gaseous TeMe(NiPr2), name: (diisopropylamido)(methyl)tellurium; CCSD(T)//ωB97X-D3(BJ) (remark: not checked against measurements; the ion is at best metastable); adiabatic ionization energy: 6.93 eV
amorphous In-Zn oxide (In:Zn = 1:5), O atom (bonded to 4 Zn; 2.76 Å from the defect) at an O vacancy holding one H (charge -1; as H on metal; the missing O was bonded to 2 In and 2 Zn; nearest metals Zn at 1.8 Å, Zn at 2.0 Å, In at 2.3 Å, In at 2.7 Å and Zn at 3.4 Å); LAK on r²SCAN geometries (remark: such values missed their lab check; a learned potential made the glass; it may ionize in a larger cell; metals trap two of the electrons, and in HSE06 such forms are almost never as stable as charge +1); C_Q (e²qQ/h) of ¹⁷O: 2.80 MHz
wurtzite GaN co-doped with Zn (8.33% of cation sites) and Hf (8.33% of cation sites), (0001) film at +2% biaxial strain, one quasi-random Ga40Zn4Hf4N48 cell, lowest unconstrained path found for polarization reversal in 48 formula units; HSE06 on r²SCAN+rVV10 geometries; calculated band gap Eg (at the transition state): 2.61 eV
RhSi (space group Pnma), Ca impurity, rich limits set by the pure elements or spontaneous vacancies, ignoring other compounds; optB86b-vdW on r²SCAN geometries (remark: the same calculation in r2SCAN missed its lab check; this route is in doubt); Q (V_Si mechanism, equilibrium, Rh-rich, from the most stable site): 2.22 eV; equilibrium activation energy for diffusion by the Si vacancy mechanism, relative to its most stable site (Si-rich limit): 4.66 eV